Computed values

formula & system & functional & remark & lattice constant a [Å] \\
\hline
NaCl-type GaN with 8.33% Ca and 8.33% Ti substitution on the cation sublattice & relaxed lattice parameters and positions (zero stress), one Ga$_{40}$Ca$_4$Ti$_4$N$_{48}$ SQS, no configurational averaging & DFT (r2SCAN) & not checked against measurements & 4.289 \\